Computed values

Ca4Zn (I4/mmm)
functional: GGA-PBEsol
average volume per atom: 33.5 Å^3/atom

hexagonal Ti₃Pt₂CoAl₃ (P-62m, #189)
functional: r²SCAN+rVV10
average volume per atom: 14.9 Å^3/atom